## SnCdCu2S2Se2 (C2, #5), Pb_Sn defect, sublattice concentration 1/4
PBE0+SOC results
calculated energy gap between occupied and unoccupied states: 1.351 eV

## Sn5Ge7 (P3m1, #156), Cu_i^{×} defect, cell size N_atoms = 36
mBEEF results
calculated energy gap between occupied and unoccupied states: 0.000 eV